An O atom (bonded to 3 In and 1 Ga at 1.82 to 2.31 Å) in amorphous phase of In-Ga-Zn-O with 2:1:2 cation stoichiometry (defect-free, quenched sample 3) was studied in r²SCAN with semicore states (remark: such values missed their lab check; a learned potential made the glass), where its ¹⁷O quadrupolar coupling constant C_Q equals -2.34 MHz.

An O atom (bonded to 1 In and 2 Ga; 3.97 Å from the defect) at interstitial H (charge -1; as a hydroxyl; nearest metals Zn at 2.4 Å, Ga at 2.5 Å, In at 2.5 Å, In at 3.0 Å and Ga at 3.2 Å) in amorphous In-Ga-Zn oxide (In:Ga:Zn = 2:2:1) was studied in LAK on r²SCAN geometries (remark: such values missed their lab check; a learned potential made the glass; it may ionize in a larger cell; metals trap two of the electrons, and in HSE06 such forms are almost never as stable as charge +1), where its ¹⁷O quadrupolar coupling constant C_Q equals 5.33 MHz.

Within r2SCAN, an O atom (bonded to 2 In and 2 Zn; 2.58 Å from the defect) at an O vacancy (charge +2; the missing O was bonded to 2 In and 1 Zn; nearest metals Zn at 2.2 Å, In at 2.3 Å, In at 2.7 Å, Zn at 3.2 Å and In at 3.3 Å) in amorphous phase of In-Ga-Zn-O with 5:1:3 cation stoichiometry (remark: such values missed their lab check; a learned potential made the glass) is found to have a ¹⁷O quadrupolar coupling constant C_Q of 3.64 MHz and a quadrupolar asymmetry of 0.85.

An O atom (bonded to 1 In and 3 Zn at 1.93 to 2.24 Å) in amorphous phase of In-Ga-Zn-O with 2:1:1 cation stoichiometry (defect-free, quenched sample 6) was studied in r2SCAN (remark: such values missed their lab check; a learned potential made the glass), where its ¹⁷O quadrupolar coupling constant C_Q equals 4.37 MHz and its quadrupolar asymmetry equals 0.53.